DFT results

When a sheet of SrI2 [R-3m] (1 layer) is calculated with r2SCAN+D4, the hole mass (harmonic mean over directions) is 0.763 m_e.